Calculated properties

Crystal & Space group & Case & Method & Remark & Result \\
\hline
RuAl & Pm-3m & randomly placed Sn atoms on Al sites, 6.1 per 100 lattice sites, or 12% of the Al sites, atoms at rest, averaged over directions & PBEsol + Kubo-Greenwood & the extrapolation to zero broadening is over 20% unsure & residual resistivity ρ_0 1.9 uOhm cm; specific residual resistivity of the defects ρ_0/c 0.31 μΩ cm per % of sites \\
a-Ni45Al30N25 & - & melt-quenched, ferromagnetic initial moments, static lattice, two-current model & r2SCAN + Kubo-Greenwood on PBEsol geometries & the same calculation in PBEsol missed its lab check on glasses; spin mixing could raise it; the true value may be far higher, owing to localization; its elements have begun to separate, so it may depend on the cell's size; this functional tends to overestimate metals' moments; a learned potential made the glass & residual resistivity ρ_0 325 uOhm cm \\
iridium & No. 225 & random substitution of iridium by vanadium, concentration of 2.9 per 100 host sites, no thermal vibrations, isotropic average & r2SCAN + Kubo-Greenwood on PBEsol geometries & spin-orbit coupling, which is left out, would probably raise it & residual resistivity ρ_0 6.9 uOhm cm; specific residual resistivity of the defects ρ_0/c 2.4 μΩ cm per % of sites \\
copper dialuminide & No. 140 & random substitution of aluminum by zirconium, c = 11.9/100 per lattice site, or 18% relative to Al sites only, static ions, directional average & r2SCAN + Kubo-Greenwood on PBEsol geometries & many defects may have changed form on relaxing & residual resistivity ρ_0 116 uOhm cm; specific residual resistivity of the defects ρ_0/c 9.7 μΩ cm per % of sites \\
cobalt disilicide & No. 225 & random substitution of silicon by cobalt, defect site fraction 5.8/100 overall, 9% on Si sites, FM initial guess, static ions, mean over x, y and z, σ = σ_↑ + σ_↓ & r2SCAN + Kubo-Greenwood on PBEsol geometries & spin mixing could raise it; this functional tends to overestimate metals' moments & residual resistivity ρ_0 101 uOhm cm; specific residual resistivity of the defects ρ_0/c 17 μΩ cm per % of sites \\
nickel disilicide & No. 225 & random substitution of nickel by tungsten, c = 5.8/100 per lattice site, or 17% relative to Ni sites only, static ions, directional average & r2SCAN + Kubo-Greenwood on PBEsol geometries & - & residual resistivity ρ_0 148 uOhm cm; specific residual resistivity of the defects ρ_0/c 26 μΩ cm per % of sites \\
intermetallic Ru2Al3 & No. 139 & chemical (antisite) disorder, LRO parameter S = 0.00 (S = 1 ordered, S = 0 random), ferromagnetic starting moments, static lattice, direction-averaged, two-current model with spin channels in parallel & PBEsol + Kubo-Greenwood & not checked against measurements; spin mixing could raise it; the lattice partly rebuilt itself on relaxing; a cell changed shape, which a film might not allow; relaxed without spin & residual resistivity ρ_0 212 uOhm cm \\
Mo & Im-3m & randomly placed W atoms on Mo sites, 25.0 per 100 lattice sites, atoms at rest, averaged over directions & r2SCAN + Kubo-Greenwood on PBEsol geometries & the extrapolation to zero broadening is over 20% unsure; spin-orbit coupling, which is left out, would probably raise it & residual resistivity ρ_0 1.1 uOhm cm; specific residual resistivity of the defects ρ_0/c 0.044 μΩ cm per % of sites \\
dicobalt silicide & No. 62 & random substitution of cobalt by silicon, defect site fraction 6.2/100 overall, 9% on Co sites, FM initial guess, static ions, mean over x, y and z, σ = σ_↑ + σ_↓ & PBEsol + Kubo-Greenwood & may be somewhat high, as the method gives the perfect crystal a resistivity too; spin mixing could raise it; the host has few or slow carriers, so it may be off severalfold; any ferromagnetism of this host is weak, and may not be real & residual resistivity ρ_0 185 uOhm cm; specific residual resistivity of the defects ρ_0/c 30 μΩ cm per % of sites \\
ruthenium & No. 194 & random substitution of ruthenium by indium, concentration of 3.1 per 100 host sites, no thermal vibrations, isotropic average & PBEsol + Kubo-Greenwood & - & residual resistivity ρ_0 21.6 uOhm cm; specific residual resistivity of the defects ρ_0/c 6.9 μΩ cm per % of sites \\
Al3Sc & Pm-3m & randomly placed P atoms on Al sites, 2.9 per 100 lattice sites, or 4% of the Al sites, atoms at rest, averaged over directions & LDA + Kubo-Greenwood on PBEsol geometries & - & residual resistivity ρ_0 19.7 uOhm cm; specific residual resistivity of the defects ρ_0/c 6.8 μΩ cm per % of sites \\
YAl & Cmcm & randomly placed Y vacancies, 6.2 per 100 lattice sites, or 12% of the Y sites, atoms at rest, averaged over directions & LDA + Kubo-Greenwood on PBEsol geometries & even the perfect host changes shape in PBEsol, so it may not keep this structure; the lattice partly rebuilt itself on relaxing; a cell changed shape, which a film might not allow & residual resistivity ρ_0 162 uOhm cm; specific residual resistivity of the defects ρ_0/c 26 μΩ cm per % of sites \\